{"formula": "a free-standing (111) film of 5 cation layers cut from monoclinic (P21/c) ZrO2", "case": "at +3% biaxial strain, bare", "xc": "r2SCAN+rVV10", "remark": "this method missed its lab check", "(d_1,2 − d_bulk)/d_bulk for cation planes numbered from the surface (mean over both sides of the slab) [%]": -0.4, "(d_2,3 − d_bulk)/d_bulk for cation planes numbered from the surface (mean over both sides of the slab) [%]": 0.0}
{"formula": "freestanding Hf0.5Zr0.5O2 membrane with (111) faces and 5 cation layers, derived from the monoclinic P21/c polymorph", "case": "interleaved Hf and Zr planes, each face modified by 1 replacement(s) of one O with 2 Cl per 49 Å² cell", "xc": "r2SCAN+rVV10", "remark": "not checked against measurements", "(d_1,2 − d_bulk)/d_bulk for cation planes numbered from the surface (mean over both sides of the slab) [%]": 0.1, "(d_2,3 − d_bulk)/d_bulk for cation planes numbered from the surface (mean over both sides of the slab) [%]": -0.1}
{"formula": "T-phase (P42/nmc) HfO2 (110) film with 6 layers of metal ions and vacuum on both sides", "case": "hkl in the 3.6 × 3.6 × 5.2 Å cell setting, 2 HF/26 Å² adsorbed on each face", "xc": "r2SCAN+rVV10", "remark": "not checked against measurements; it may have no barrier to the lower form; only metastable", "(d_1,2 − d_bulk)/d_bulk for cation planes numbered from the surface (mean over both sides of the slab) [%]": 0.3, "(d_2,3 − d_bulk)/d_bulk for cation planes numbered from the surface (mean over both sides of the slab) [%]": -0.2, "(d_3,4 − d_bulk)/d_bulk for cation planes numbered from the surface (mean over both sides of the slab) [%]": 0.2}